Formula & Symmetry & Case & Theory & Defect formation energy [eV] \\
\hline
cubic double perovskite AlO$_6$Sr$_2$Ta & - & neutral Al vacancy, Al-rich conditions & r2SCAN & 13.6 \\
orthorhombic Mg$_2$S$_3$Zn & Cmc2$_1$ & neutral Zn vacancy, Zn-rich conditions & r2SCAN & 5.0 \\
tetragonal C$_5$Ti$_4$W & I4/m & neutral C vacancy, C-rich conditions & r2SCAN & 0.4 \\
monoclinic CrFeO$_6$Y$_2$ & P2$_1$/c & neutral O vacancy, O-rich conditions & r2SCAN & 5.1 \\
parkerite-type Bi$_2$Ni$_3$S$_2$ & - & neutral S vacancy, S-rich conditions & r2SCAN & 2.2 \\
hexagonal InNZr$_2$ & P6$_3$/mmc & neutral In vacancy, In-rich conditions & r2SCAN & 2.6 \\
tetragonal AgInS$_4$Zn$_2$ & I$\bar{4}$ & neutral Zn vacancy, Zn-rich conditions & r2SCAN & 4.0 \\
hexagonal Lu$_7$Pt$_3$ & P6$_3$mc & neutral Pt vacancy, Pt-rich conditions & r2SCAN & 3.5 \\
rhombohedral Co$_2$Ga$_4$Mn & R$\bar{3}$m & neutral Mn vacancy, Mn-rich conditions & r2SCAN & 1.0 \\
CaRh2O4 & Pnma & neutral O vacancy, O-rich & r2SCAN & 3.3 \\
Ni3InN & Pm-3m & neutral N vacancy, N-rich & PBEsol & 0.3 \\
orthorhombic Ag$_2$SiTe$_3$ & Cmc2$_1$ & neutral Ag vacancy, Ag-rich conditions & r2SCAN+rVV10 & 0.2 \\
orthorhombic Cu$_2$MgSe$_4$Si & Pmn2$_1$ & neutral Cu vacancy, Cu-rich conditions & r2SCAN & 0.2 \\
tetragonal BCaNNi & P4/nmm & neutral N vacancy, N-rich conditions & r2SCAN & 3.1 \\
triclinic GaO$_6$Sc$_3$ & P1 & neutral O vacancy, O-rich conditions & r2SCAN & 5.5 \\
orthorhombic CdGaSbSe & Pca2$_1$ & neutral Se vacancy, Se-rich conditions & r2SCAN+rVV10 & 3.0 \\